Calculated properties

crystal  system  theory  remark  change in ionization potential relative to the bare film (from the bulk VBM, averaged over both surfaces) [eV]
a free-standing (011) film of 8 cation layers cut from polar orthorhombic (Pca21) HfO2  polar axis c, with 1 NH3 taken up on each face per 37 Å² cell  r²SCAN+rVV10  not checked against measurements; the bare film is only metastable; it may have no barrier to the lower form; sensitive to the arrangement of H; only metastable  0.31